First-principles data

When Ba2Mg3InGe4 (P-4m2) is calculated with r²SCAN, the unscreened plasma energy of free electrons is 4.40 eV, the least unscreened plasma energy over polarisations is 0.78 eV, the lowest plasmon is 11.72 eV, the sunlight absorbed by an opaque piece is 49 %, the daylight through a 10 nm film is 23 % and the width of hyperbolic range is 0.79 eV.

We ran r²SCAN on La2Pd2SiAs (P-6m2) and found that its unscreened plasma energy of free electrons is 3.11 eV, its least unscreened plasma energy over polarisations is 0.98 eV, its lowest plasmon is 13.31 eV, its plasmonic quality −ε1/ε2 at 633 nm is 0.05, its sunlight absorbed by an opaque piece is 51 % and its daylight through a 10 nm film is 46 %.